Calculated properties

r²SCAN+rVV10 run on HgZnSe₂ (Pna2₁), at 300 kelvin finished: lattice thermal conductivity = 0.76 W/(m K), isotopically pure lattice thermal conductivity = 0.77 W/(m K), lattice thermal conductivity in 100 nm grains = 0.59 W/(m K), lattice thermal diffusivity = 0.49 mm²/s, isochoric heat capacity = 1.56 MJ/(m³ K), heat capacity weighted anharmonic linewidth percent of frequency = 5.3
r²SCAN + SOC run on Sn₇GeO₁₆ (Immm), hole transport finished: Seebeck coefficient at 300 K (doping 1e+18 per cm³) = 549 μV/K, Seebeck coefficient at 300 K (doping 1e+19 per cm³) = 352 μV/K, Seebeck coefficient at 300 K (doping 1e+20 per cm³) = 168 μV/K, Seebeck coefficient at 300 K (doping 1e+21 per cm³) = 49 μV/K
DFT-HSE06 run on GdVO3 (P-1) finished: electronic permittivity = 4.45, refractive index = 2.11, birefringence = 0.111, reflectance below the gap = 0.127, electronic polarisability = 8.02 Å³ per formula unit
HSE06 + SOC run on bismuth niobate (BiNbO₄) (I4₁/a), electron carriers finished: Seebeck coefficient at 900 K (doping 1e+18 per cm³) = -843 μV/K, Seebeck coefficient at 900 K (doping 1e+19 per cm³) = -644 μV/K, Seebeck coefficient at 900 K (doping 1e+20 per cm³) = -446 μV/K, Seebeck coefficient at 900 K (doping 1e+21 per cm³) = -247 μV/K